Simulation summary

At the r2SCAN meta-GGA level, H_i near the interface of In0.5Ga0.5P grown pseudomorphically on GaAs(001) (5.3 Å from interface 1 on the In0.5Ga0.5P side, binds 1 P when charged +1 and 1 Ga when charged -1) (remark: one site in one model; a metastable level in HSE06; its depth differs with its charge; the same calculation in HSE06 missed its lab check) shows a 0/-1 trap level above the GaAs valence band edge of 0.34 eV.

At the HSE06 hybrid DFT level, gallium on the arsenic site near the Al2O3/GaAs(001) interface (As-terminated GaAs) (6.5 Å into the GaAs from interface 2, the lower As-terminated (001) face of GaAs against Al2O3, at a site bonded to 4 Ga) (remark: one site in one model; one charge is only metastable; not converged with the cell's size; this method missed its lab check) shows a +1/0 trap level above the GaAs valence band edge of -0.04 eV, an energy from the +1/0 defect transition level up to the GaAs CBM of 1.29 eV, a trap energy E_T − E_V for the +1/0 transition, with respect to the a-Al2O3 valence band of 3.65 eV and a conduction band minimum of amorphous Al2O3 minus the (+1/0) charge transition level of 1.79 eV.

At the TASK level, interstitial H near the HfO2/Ga-terminated GaAs(001) interface (2.5 Å into the GaAs from interface 2, the lower cation-terminated (001) face of GaAs against HfO2, bonded to 1 As at charge +1, bonded to 1 Ga at charge -1) (remark: one site in one model; its depth differs with its charge; the same calculation in HSE06 missed its lab check) shows a +1/-1 trap level above the GaAs valence band edge of 0.87 eV.

According to r2SCAN meta-GGA, H_i near the interface of Al0.25Ga0.75As grown pseudomorphically on GaAs(001) (5.6 Å into the Al0.25Ga0.75As from interface 1, bonded to 1 As + 1 Ga at charge +1, bonded to 1 Al at charge -1) (remark: one site in one model; its depth differs with its charge; the same calculation in HSE06 missed its lab check) has a +1/-1 trap level above the GaAs valence band edge of 0.45 eV.